Computed values

Calculations on Fm-3m NaCl(100) on F-43m ZnTe(100) with r2SCAN+rVV10 yield a W_sep of 0.238 J/m^2, a minimum distance across the interface d_min of 2.59 angstrom and a dipole-induced potential shift at the interface of -1.35 eV. With r2SCAN+rVV10 with HSE06 band edges, we obtain for the KF(100)/ZrS3(001) interface a VBM of KF relative to ZrS3 of -1.22 eV and a CBM of KF relative to ZrS3 of 5.22 eV. Calculations on Ru(0001) on CaWO4(001) (scheelite structure) with r2SCAN+rVV10 yield an interface spacing of 1.80 angstrom. Calculations on Pnma Ca2SiO4(100) on R-3m TlErS2(0001) with r2SCAN+rVV10 yield a W_sep of 0.518 J/m^2, a minimum distance across the interface d_min of 2.57 angstrom and a dipole-induced potential shift at the interface of -0.856 eV. With r2SCAN+rVV10 with HSE06 band edges, we obtain for Pmmn Ag3Sn(100) on Fm-3m SrO(100) (remark: this method failed a lab check: a barrier's change between two metals on one substrate) a Schottky barrier Φn of 2.70 eV and a Schottky barrier Φp of 2.07 eV. With r2SCAN+rVV10, we obtain for Fm-3m BaF2(110) on P212121 Ag2SiO3(011) a W_sep of 1.01 J/m^2, a minimum distance across the interface d_min of 2.23 angstrom and a dipole-induced potential shift at the interface of -0.809 eV. Calculations on the MgBr2(0001)/CsS(101) interface, lattice match 2 with r2SCAN+rVV10 with HSE06 band edges yield a VBM of MgBr2 relative to CsS of -4.36 eV and a CBM of MgBr2 relative to CsS of -1.60 eV. With r2SCAN+rVV10 with HSE06 band edges, we obtain for tetragonal GeO2(100) covered by V3B2(100), lattice match 2 (remark: this method failed a lab check: a barrier's change between two metals on one substrate) a Schottky barrier Φn of 0.480 eV and a Schottky barrier Φp of 3.27 eV. Calculations on the SrS(100)/InAs(100) interface with r2SCAN+rVV10 with HSE06 band edges yield a VBM of SrS relative to InAs of -1.84 eV and a CBM of SrS relative to InAs of 1.29 eV. Calculations on a film of YZn(100) on ZrGeO4(001) with r2SCAN+rVV10 (remark: this method failed a lab check: work of separation) yield a W_sep of 2.40 J/m^2. With r2SCAN+rVV10, we obtain for polar orthorhombic hafnia-type HfO2(210) covered by Ni(001) (remark: this method failed a lab check: a work of adhesion's change between two substrates) a W_sep of 1.67 J/m^2, a work of adhesion Wad (at most 2γ_metal) of 1.67 J/m^2 and a contact angle θ of 115 °. With r2SCAN+rVV10 with HSE06 band edges, we obtain for the Ni(100)–1L-Bi2Se3 interface (remark: the sheet didn't stay whole; this method failed a lab check: a barrier's change between two contacts, against spectra) a Schottky barrier Φp of 1.51 eV. With DFT (r2SCAN), we obtain for the a-SiO2/a-HfO2 interface with Ta–Al oxide interlayer (cation ratio 75:25) (remark: a learned potential made the glass) a change in threshold voltage of 0.017 V, an added thickness of 2.98 angstrom and an energy per cation relative to the crystalline oxide of 0.261 eV. Calculations on Pbam PbZrO3(011) on Pna21 ZnCl2(100) with r2SCAN+rVV10 with HSE06 band edges yield a VBM of PbZrO3 relative to ZnCl2 of 0.991 eV and a CBM of PbZrO3 relative to ZnCl2 of -1.04 eV. With r2SCAN+rVV10, we obtain for a film of CsCl(110) on Sm2O2Te(103) a W_sep of 0.409 J/m^2, a minimum distance across the interface d_min of 2.98 angstrom and a dipole-induced potential shift at the interface of -1.35 eV. With r2SCAN+rVV10, we obtain for Fm-3m YH2(111) on Fd-3m Ge(111) a minimum distance across the interface d_min of 2.68 angstrom and a dipole-induced potential shift at the interface of -1.72 eV. Calculations on NaF(100) covered by K(100) with r2SCAN+rVV10 with HSE06 band edges (remark: this method failed a lab check: a barrier's change between two metals on one substrate) yield a Schottky barrier Φn of 1.77 eV and a Schottky barrier Φp of 7.07 eV. Calculations on a film of Ag(111) on AlGaN2(010) [wurtzite (10-10)] with r2SCAN+rVV10 yield a minimum distance across the interface d_min of 2.29 angstrom and a dipole-induced potential shift at the interface of -0.153 eV. Calculations on Fm-3m K2Te(111) on P63/mmc Na3P(0001), fit 2 with r2SCAN+rVV10 yield a W_sep of 0.341 J/m^2, a minimum distance across the interface d_min of 3.07 angstrom and a dipole-induced potential shift at the interface of -0.399 eV. With r2SCAN+rVV10 with HSE06 band edges, we obtain for MoTeS on MoSeTe (remark: unreliable, as it has next to no gap) a CBM of MoTeS relative to MoSeTe of -1.18 eV. With DFT (r2SCAN), we obtain for a B2 MgPd(211) slab a surface energy γ of 1.4 J/m^2. With r2SCAN+rVV10 with HSE06 band edges, we obtain for the SrTiO3(100)/MgSe2(100) interface a VBM of SrTiO3 relative to MgSe2 of -1.63 eV and a CBM of SrTiO3 relative to MgSe2 of -0.958 eV. Calculations on α-NaFeO2-type SrHfN2 in #166 with DFT (r2SCAN) yield a magnetic moment per atom of 0.0 μB/atom. With r2SCAN+rVV10 with HSE06 band edges, we obtain for WSe2(0001) covered by CuSe2(010) (remark: this method failed a lab check: a barrier's change between two metals on one substrate) a Schottky barrier Φn of 1.31 eV and a Schottky barrier Φp of 0.109 eV. Calculations on a Fe electrode on amorphous HfO2 with DFT (r2SCAN) (remark: a learned potential made the glass) yield a Φm,vac (separated metal slab) of 4.03 eV and a work of separation W_sep without relaxation of 2.40 J/m^2. With HSE06 with spin–orbit coupling, we obtain for the In0.25Ga0.75As0.3125Sb0.6875/AlSb0.5As0.5 interface, pseudomorphic on InAs(001) a CBM of AlSb0.5As0.5 relative to In0.25Ga0.75As0.3125Sb0.6875 of 0.494 eV, a VBM of In0.25Ga0.75As0.3125Sb0.6875 relative to AlSb0.5As0.5 of 0.522 eV, a computed energy gap of In0.25Ga0.75As0.3125Sb0.6875 of 0.336 eV and a computed energy gap of AlSb0.5As0.5 of 1.35 eV. Calculations on the InSe(0001) (P6_3/mmc)/V2O5(001) interface with r2SCAN+rVV10 with HSE06 band edges yield a VBM of InSe relative to V2O5 of 2.34 eV and a CBM of InSe relative to V2O5 of 0.629 eV. With r2SCAN+rVV10, we obtain for a film of Cu(111) on HfTe2(0001) a W_sep of 1.05 J/m^2, a minimum distance across the interface d_min of 2.54 angstrom and a contact potential difference of -0.0773 eV. With r2SCAN+rVV10 with HSE06 band edges, we obtain for the CdF2(111)/GaP(111)B interface, lattice match 2 a VBM of CdF2 relative to GaP of -4.77 eV and a CBM of CdF2 relative to GaP of -1.76 eV. With hybrid DFT (HSE06), we obtain for Ca3CdHf4O12 in R3 a computed band gap of 5.7 eV. Calculations on SrO-terminated SrTiO3(001) covered by CoAl(110) with r2SCAN+rVV10 yield an interface spacing of 2.62 angstrom. Calculations on a film of CaF2(110) on Cu2SiSe3(010) with r2SCAN+rVV10 yield a W_sep of 0.817 J/m^2, a minimum distance across the interface d_min of 1.69 angstrom and a dipole-induced potential shift at the interface of -2.55 eV.